Simulation summary

| formula | space group | system | functional | remark | ⁷³Ge Fermi contact hyperfine interaction [MHz] | anisotropic ⁷³Ge hyperfine coupling constant b (A∥ = a + 2b) [MHz] |
|---|---|---|---|---|---|---|
| diamond-cubic Ge | Fd-3m | B on Ge's site next to S on Ge's site, at the measured lattice, charge 0, spin 1/2, about Cs symmetry, nucleus: Ge with 4 Ge at 2.44 to 2.45 Å, 3.94 Å from the atom with the most spin, mean of 2 alike | HSE06 | the isotropic part lacks core polarization | -16.4 | -1.29 |